DFT results

Task: estimate the r²SCAN+U, scaled to measurement result for Mo2MgO7 (space group P2_1/c) (remark: relaxed in a mixed state, so perhaps too high).
Answer: r2SCAN+U-derived photon energy of Mn(II) emission 1.76 eV

Task: estimate the r²SCAN+U, scaled to measurement result for Al2MgGeN4 (space group Pmn2_1).
Answer: r2SCAN+U-derived photon energy of Mn(II) emission 2.17 eV

Task: estimate the r²SCAN+U, scaled to measurement result for Cd2SrCl6 (space group P-31m).
Answer: r2SCAN+U-derived photon energy of Mn(II) emission 2.01 eV

Task: estimate the r²SCAN+U, scaled to measurement result for calciotantite (Ta4CaO11).
Answer: r2SCAN+U-derived photon energy of Mn(II) emission 2.04 eV

Task: estimate the r²SCAN+U, scaled to measurement result for Be2ZnS3 (space group Fdd2).
Answer: r2SCAN+U-derived photon energy of Mn(II) emission 2.09 eV

Task: estimate the r²SCAN+U, scaled to measurement result for ThCaBr6 (space group Pmma).
Answer: r2SCAN+U-derived photon energy of Mn(II) emission 1.87 eV

Q: What does r²SCAN+U, scaled to measurement give for powellite (MoCaO4)?
A: The r2SCAN+U-derived photon energy of Mn(II) emission is 2.23 eV.

Q: What does r²SCAN+U, scaled to measurement give for cubic perovskite CaCsF3?
A: The r2SCAN+U-derived photon energy of Mn(II) emission is 2.20 eV.

Q: What does r²SCAN+U, scaled to measurement give for Al2MgS4 (space group R-3m)?
A: The r2SCAN+U-derived photon energy of Mn(II) emission is 1.59 eV.

Q: What does r²SCAN+U, scaled to measurement give for ilmenite-type MgGeO3?
A: The r2SCAN+U-derived photon energy of Mn(II) emission is 1.80 eV.

Q: What does r²SCAN+U, scaled to measurement give for SnCaTeO6 (space group P312)?
A: The r2SCAN+U-derived photon energy of Mn(II) emission is 2.44 eV.

Task: estimate the r²SCAN+U, scaled to measurement result for MgNa2GeO4 (space group Pc).
Answer: r2SCAN+U-derived photon energy of Mn(II) emission 2.53 eV